one Br atom on free-standing graphene with a single C vacancy whose 3 rim atoms are replaced by N was studied in HSE06-D3(BJ) on r²SCAN+rVV10 geometries (remark: r2SCAN+rVV10 missed the one such barrier measured; bonds of the sheet break open; partly strain, at r2SCAN+rVV10's lattice constant), where its energy relative to the free atom (at the transition state for passing through) equals 5.64 eV, its energy relative to ½ Br2 (at the transition state for passing through) equals 6.79 eV and its energy relative to an adatom on the pristine sheet (at the transition state for passing through) equals 6.22 eV.
Zr adatom on a free-standing 1H-WS2 monolayer with two neighbouring V_S2 column vacancies, top and bottom S missing in each was studied in RPBE on r²SCAN+rVV10 geometries (remark: the same calculation in r2SCAN+rVV10 missed its lab check), where its energy relative to the free atom (at the transition state for passing through) equals -1.96 eV and its energy relative to an adatom on the pristine sheet (at the transition state for passing through) equals -0.21 eV.
Within HSE06-D3(BJ) on r²SCAN+rVV10 geometries, a single chlorine atom on a pristine suspended single-layer 1H-WSe2 membrane (remark: r2SCAN+rVV10 missed the one such barrier measured; bonds of the sheet break open; new bonds form within the sheet; partly strain, at r2SCAN+rVV10's lattice constant) is found to have an energy relative to the free atom (at the transition state for passing through) of 5.44 eV and an energy relative to ½ Cl2 (at the transition state for passing through) of 6.76 eV.
a single Mn adatom on freestanding graphene with a four-atom hole (one C and its three neighbours) passivated by one H per rim atom (6 rim atoms) was studied in r²SCAN+rVV10 (remark: this method missed its lab check), where its energy relative to the free atom (at the transition state for passing through) equals -0.41 eV and its energy relative to an adatom on the pristine sheet (at the transition state for passing through) equals 0.00 eV.